## gas-phase dissociative electron attachment e⁻ + WF5(NHtBu) → WF5⁻ + NHtBu
ωB97M-V//ωB97X-D3(BJ) results
remark: not checked against measurements
0 K thermochemical limit for the reaction: 0.80 eV

## InGaZnO4 (P2/m, no. 10), W–vacancy defect pair (W_In–V_In), Ga and Zn ordered in rows, charge +2, spin 1, on the In site with 6 O at a mean 2.19 Å and the In site with 6 O at a mean 2.19 Å, about C2 symmetry, nucleus: Zn with 5 O at 1.95 to 2.18 Å, 2.04 Å from the atom with the most spin, mean of 2 alike
r2SCAN on HSE06 geometries results
⁶⁷Zn quadrupolar coupling constant CQ: 12.7 MHz
net unpaired spin inside the atomic Voronoi polyhedron: 0.037 electrons

## α-cristobalite SiO2(101) with single silanols (one OH per surface Si) at 4.9 per nm², reaction O-Hf(C5H5)(NMe2)2* + iPrOH → O-Hf(C5H5)(NMe2)(OiPr)* + HNMe2 (co-reactant's ligand exchange; following O-H* + HfCp(NMe2)3 → O-Hf(C5H5)(NMe2)2* + HNMe2; the grafted Hf is bonded to one O of the surface), 1.63 nm² cell
HSE06-D3(BJ)//r2SCAN+rVV10 results
remark: not checked against measurements
adsorption energy before reaction (negative if bound): -0.95 eV
E_rxn at the most stable site found (separated products vs. separated reactants): -0.88 eV

## zinc-blende Si0.5Ge0.5, B–vacancy defect pair (B_Ge–V_Si), an ordered alloy, net spin 0 μB at charge +1 and 1 μB at charge 0
HSE06 + one-dimensional multiphonon theory results
remark: the carrier changes its orbital on the way; such values missed their lab check badly, and real capture can be far faster
hole capture cross-section σp at room temperature via direct multiphonon emission, defect charge q = 0 before capture: 2.6e-14 cm²
hole capture cross-section σp at 150 K via direct multiphonon emission, defect charge q = 0 before capture: 5.1e-14 cm²
hole capture cross-section σp at 450 K via direct multiphonon emission, defect charge q = 0 before capture: 1.8e-14 cm²
hole capture coefficient Cp at room temperature by direct multiphonon capture, initial charge state 0: 4.5e-07 cm³/s
apparent activation energy Eσ for hole capture at charge 0, from the cross-section near 300 K: -0.03 eV